Calculated properties

F dopant at the O site of amorphous In-Zn-O with cation ratio In:Zn = 1:3, mean of 5 sites, defect anion surrounded by 1 In and 2 Zn, Fermi energy at the conduction band edge, with respect to 1/2 F₂ and 1/2 O₂; HSE (remark: a learned potential made the glass; not checked against measurements; some sites trap no further electrons); formation energy in charge state +1: -1.16 eV